Task: estimate the r2SCAN with semicore states result for the 98 O atoms in amorphous 3:1:1 indium-gallium-zinc oxide (no defects, quench #5) (remark: such values missed their lab check; a learned potential made the glass).
Answer: mean absolute C_Q(¹⁷O) (all sites) 3.45 MHz, mean absolute ¹⁷O C_Q of the 47 OM3 sites (M = metal) 4.72 MHz and mean absolute ¹⁷O C_Q of the 51 OM4 sites (M = metal) 2.28 MHz

Task: estimate the r2SCAN with semicore states result for the 108 O atoms in amorphous In-Ga oxide (In:Ga = 2:1) (defect-free, quenched sample 4) (remark: such values missed their lab check; a learned potential made the glass).
Answer: mean absolute C_Q(¹⁷O) (all sites) 3.38 MHz, mean absolute ¹⁷O C_Q of the 43 OM3 sites (M = metal) 4.58 MHz and mean absolute ¹⁷O C_Q of the 65 OM4 sites (M = metal) 2.59 MHz